DFT results

Within r²SCAN+rVV10, FeCH3PO3·H2O in P2_1 is found to have a formation enthalpy of -1.2 eV/atom. Within r2SCAN, a (021)-oriented surface of strontium gold oxide SrAuO2 in C2/m is found to have a surface energy γ of 0.8 J/m^2. Within HSE06, Ca2GaGeN in P21/m is found to have a calculated min. direct gap of 1.30 eV and a calculated band gap with SOC of 0.41 eV. the magnesium cadmium sulfide Mg2CdS3 in Cmc2_1 was studied in HSE06, where its magnetic moment per atom equals 0.0 μ_B/atom. the barium bismuth arsenide Ba3BiAs4 in Immm was studied in r²SCAN+rVV10, where its Wulff shape elongation equals 1.05, its flatness of the minimum-surface-energy crystal shape equals 1.11, its relative area of the most exposed facet family in the Wulff construction equals 28 %, its surface energy weighted by Wulff facet area fractions equals 0.572 J/m^2, its formation energy E_f of 5 nm NPs equals -0.867 eV/atom and its Wulff shape sphericity Ψ equals 0.95. B2 O6 Sn1 Zn1 in R-3 was studied in r²SCAN+rVV10, where its separation between the self-trapped electron level and the bottom of the conduction band equals 1.64 eV and its electron self-trapping energy equals 0.18 eV. the europium hydride Eu3H in P6_3/mcm was studied in r2SCAN, where its mass density equals 6.33 g/cm3, its ΔE vs. competing phases equals -8 meV atom⁻¹, its atomization energy per atom equals 2.53 eV/atom and its electronic density of states at the Fermi level N(EF) equals 0.64 per eV per atom. alpha-Fe6Ga5 was studied in r2SCAN, where its magnetic moment per atom equals 1.3 μ_B/atom. Within r2SCAN, a neutral Ca vacancy defect (v_Ca) in Li-Ca-Au compound Li2CaAu3 in P6_3/mmc is found to have a net magnetic moment of the vacancy supercell relative to the pristine supercell of 0.00 Bohr magnetons. Within r2SCAN, the Y-Fe-Ga compound YFe6Ga6 in Immm is found to have an elastic shear modulus of 71 GPa and an E-modulus of 180 GPa. Within r2SCAN, a (100)-oriented surface of cadmium zinc selenide CdZn4Se5 in I-4m2 is found to have a surface energy γ of 0.4 J/m^2. Within r2SCAN, the copper gallium tin selenide CuGaSnSe4 in I-4 is found to have a mass density of 5.36 g/cm3, a ΔE vs. competing phases of 7 meV atom⁻¹ and an atomization energy per atom of 3.38 eV/atom. Experiment gives CuGaSnSe4 (tetragonal) a density of 5.42 g/cm³ (calculated from X-ray cell).